Computed values

Ge$_{3}$Si$_{2}$Sn (P3m1, #156), neutral point defect Ge$_\text{Si}$ (site 2 of 2), 24 atoms/cell by DFT-PBEsol -> DOS within ~0.4 eV of E$_{F}$ 0.091 states/eV per atom
ClHOTi (Pmm2, #25), point defect Te$_\text{Cl}$, 25% Te doping by DFT-PBEsol -> DOS within ~0.4 eV of E$_{F}$ 0.461 states/eV per atom, spin polarisation of the electronic states near the Fermi level 20.62 %, total spin magnetic moment of the cell 4.438 μ_B, highest spin magnetic moment among all atomic sites 0.952 μ_B
C$_{2}$GeSi$_{2}$Sn (P3m1, #156) by rVV10 -> DOS within ~0.4 eV of E$_{F}$ 0.118 states/eV per atom
Se$_{4}$Te$_{2}$Ti$_{3}$ (P$\bar{3}$m1, #164), point defect P$_\text{Te}$, 1 in every 8 substituted by PBE+D3(BJ) -> DOS within ~0.4 eV of E$_{F}$ 0.401 states/eV per atom
Al$_{6}$Co$_{2}$IrNi$_{3}$ (Fmmm, #69) by revTPSS -> DOS within ~0.4 eV of E$_{F}$ 0.435 states/eV per atom, spin polarisation of the electronic states near the Fermi level -9.09 %, highest spin magnetic moment among all atomic sites 0.753 μ_B
ordered Si$_{2.5}$Ge$_{1.5}$C (Cm, #8), neutral point defect V$_\text{C}$ (site 1 of 2), 30 atoms/cell by GFN1-xTB (tight binding) -> DOS within ~0.4 eV of E$_{F}$ 0.191 states/eV per atom
C$_{3}$VZr$_{2}$ (Immm, #71) by DFT-PBEsol -> DOS within ~0.4 eV of E$_{F}$ 0.355 states/eV per atom, maximum zone-centre vibrational frequency of the computational cell 676.9 cm⁻¹, direction-averaged Drude plasma frequency 4.275 eV, ρ$_{0λ}$ averaged over transport directions 12.76 10⁻¹⁶ Ω m², excess enthalpy over a mechanical mixture of Fm$\bar{3}$m ZrC and Fm$\bar{3}$m VC 142.4 meV per atom
MoS$_{4}$Ta (P$\bar{6}$m2, #187) by rev-vdW-DF2 -> DOS within ~0.4 eV of E$_{F}$ 0.335 states/eV per atom
Ag$_{3}$Cd$_{3}$Sn$_{2}$ (Pmm2, #25), point defect Ga$_\text{Sn}$ (12-fold site), 12.5% Ga doping by PBE+D3 -> DOS within ~0.4 eV of E$_{F}$ 0.311 states/eV per atom
Nb2VCN2 (I4/mmm) by DFT-PBEsol -> DOS within ~0.4 eV of E$_{F}$ 0.564 states/eV per atom
Mo$_{2}$W (P$\bar{3}$m1, #164), point defect Zr$_\text{W}$, 25% Zr doping by DFT-r2SCAN -> DOS within ~0.4 eV of E$_{F}$ 0.492 states/eV per atom
titanium mononitride, point defect C$_\text{N}$, 1 in every 16 substituted by DFT (LDA) -> DOS within ~0.4 eV of E$_{F}$ 0.406 states/eV per atom
Ag$_{2}$CdO$_{4}$Ti (P$\bar{3}$m1, #164), point defect Zr$_\text{Ti}$, 1 in every 4 substituted by DFT-PBEsol -> DOS within ~0.4 eV of E$_{F}$ 0.698 states/eV per atom
O$_{6}$ReW (P4/mmm, #123), point defect Cl$_\text{O}$ (next to 2 W), 8.33% Cl doping by DFT-PBEsol -> DOS within ~0.4 eV of E$_{F}$ 0.237 states/eV per atom
Ga$_{2}$InPSb$_{2}$ (P3m1, #156), point defect Te$_\text{Sb}$ (next to 3 Ga and 1 In), 1 in every 8 substituted by DFT-PBE -> DOS within ~0.4 eV of E$_{F}$ 0.147 states/eV per atom
fluorite-type nickel disilicide, point defect Ge$_\text{Si}$, 1 in every 16 substituted by DFT-r2SCAN -> DOS within ~0.4 eV of E$_{F}$ 0.270 states/eV per atom
CHfNW (P3m1, #156), neutral point defect V$_\text{N}$, 36 atoms/cell by DFT-PBE -> DOS within ~0.4 eV of E$_{F}$ 0.407 states/eV per atom
S$_{3}$SeVW (P3m1, #156), point defect Te$_\text{Se}$, 1 in every 4 substituted by DFT-r2SCAN -> DOS within ~0.4 eV of E$_{F}$ 0.147 states/eV per atom, spin polarisation of the electronic states near the Fermi level -37.27 %, total spin magnetic moment of the cell 3.703 μ_B, highest spin magnetic moment among all atomic sites 0.863 μ_B
NaCl-type lutetium monosulfide by rev-vdW-DF2 -> DOS within ~0.4 eV of E$_{F}$ 0.383 states/eV per atom, maximum zone-centre vibrational frequency of the computational cell 306.3 cm⁻¹
C$_{2}$SiTa (R3m, #160), point defect P$_\text{Si}$, 1 in every 7 substituted by DFT-PBEsol -> DOS within ~0.4 eV of E$_{F}$ 0.378 states/eV per atom
Ga$_{2}$IrLi (I4/mmm, #139), point defect Pd$_\text{Ir}$, biaxial ε$_{∥}$ = +1.5% on (001), 25% Pd by rSCAN -> DOS within ~0.4 eV of E$_{F}$ 0.346 states/eV per atom
Zr4CN3 (C2/m) by r2SCAN+D3(BJ) (remark: doubtful: the average over energy may be far from the value at the Fermi level itself, and can even change the other way) -> DOS within ~0.4 eV of E$_{F}$ 0.256 states/eV per atom
Co$_{10}$Fe$_{2}$Mn$_{2}$NiPd (I4/mmm, #139) by DFT-PBEsol -> DOS within ~0.4 eV of E$_{F}$ 1.367 states/eV per atom, spin polarisation of the electronic states near the Fermi level -4.97 %, highest spin magnetic moment among all atomic sites 2.695 μ_B, excess enthalpy over a mechanical mixture of P4/mmm MnFeCo$_{5}$Ni and P4/mmm MnFeCo$_{5}$Pd 5.494 meV per atom
Ru2Ir2CuAl3 (I-4m2) by vdW-DF-C09 -> DOS within ~0.4 eV of E$_{F}$ 0.726 states/eV per atom